With r2SCAN, we obtain for SrCaAu2Ga2 (space group P-3m1) (+1.5% uniaxial strain along [1-100], other dimensions held) a density of states within about 0.2 eV of the Fermi level of 0.496 states/eV per atom, an energy relative to the unstrained cell of 2.065 meV/atom and a uniaxial stress, positive in tension of 1.907 GPa. With LDA, we obtain for Ni3PtSi2 (space group P4mm) a density of states within about 0.2 eV of the Fermi level of 0.198 states/eV per atom. Calculations on Mo3Nb (space group Fm-3m) with rev-vdW-DF2 yield a density of states within about 0.2 eV of the Fermi level of 0.541 states/eV per atom, a mean Fermi velocity of 6.752 10⁵ m/s, a shear modulus (Hill average) of 108.3 GPa, a Young's modulus (Hill average) of 283.6 GPa, an elastic constant C11 of 446.1 GPa and an elastic constant C12 of 148.3 GPa. Calculations on VWCN (space group Amm2) with AM05 yield a density of states within about 0.2 eV of the Fermi level of 0.148 states/eV per atom.